Calculations on Sn_{i}× in magnesium lead tin sulfide Mg2PbSnS4 [P2/m, no. 10] (vs. pure elements, 32 atoms/cell) with SevenNet-l3i5+D3(BJ) (machine-learned potential) (remark: doubtful) yield a formation energy of 2.2 eV. With DFT-LDA, we obtain for v_{Zr}× in scandium silver zirconium sulfide ScAgZrS4 [Imma, no. 74] (vs. pure elements, 28 atoms/cell) (remark: doubtful: it includes the strain energy of another functional's geometry) a formation energy of 8.8 eV. Calculations on Ga_{Hf}× (next to 10 Cu, 2 Ga and 2 Hf) in Hf2Cu3Ga intermetallic [Fmmm, no. 69] (vs. pure elements, 36 atoms/cell) with DFT-LDA (remark: doubtful: it includes the strain energy of another functional's geometry) yield a formation energy of 1.1 eV. With PET-OMAD-S (machine-learned potential), we obtain for Pt_{Al}× in Zr3PtCu2Al3 intermetallic [P31m, no. 157] (vs. pure elements, 27 atoms/cell) a formation energy of -0.3 eV. With r2SCAN meta-GGA, we obtain for a neutral Ge vacancy in Ba4GeP [P4/mmm] (24-atom cell, from the pure elements) a formation energy of 2.5 eV. With DFT (PBEsol), we obtain for O_{i}× in niobium gallium fluoride NbGaF6 [P312, no. 149] (vs. pure elements, 24 atoms/cell) a formation energy of -2.4 eV. Calculations on v_{Te}× (site 4 of 4) in PtSeTe [P3m1, no. 156] (vs. pure elements, 36 atoms/cell) with PET-OMat-S (machine-learned potential) (remark: doubtful: it includes the strain energy of another functional's geometry) yield a formation energy of 1.3 eV. With DFT-LDA, we obtain for Se_{Cl}× in a sheet of AsSeCl (vs. pure elements, 36 atoms/cell) (remark: doubtful: it includes the strain energy of another functional's geometry) a formation energy of 1.5 eV. Calculations on H_{i}× in TaVRh6 intermetallic [P4/mmm, no. 123] (vs. pure elements, 32 atoms/cell) with rMS-RPBEl (remark: doubtful: it includes the strain energy of another functional's geometry) yield a formation energy of 0.4 eV. With PET-OMAD-S (machine-learned potential), we obtain for v_{N}× in GaInNAs [Pmm2, no. 25] (vs. pure elements, 32 atoms/cell) a formation energy of -0.2 eV. Calculations on Va_{V}× in titanium vanadium oxide Ti2VO6 [P42/mnm, no. 136] (vs. pure elements, 36 atoms/cell) with HSE06 hybrid DFT (remark: doubtful: it includes the strain energy of another functional's geometry) yield a formation energy of 11.4 eV. Calculations on v_{Cs}× in ordered Cs0.5K0.5O [C2/c, no. 15] (vs. pure elements, 32 atoms/cell) with DFT (PBEsol) (remark: doubtful: the cell's symmetry or starting geometry may have kept it from a lower structure) yield a formation energy of 2.1 eV.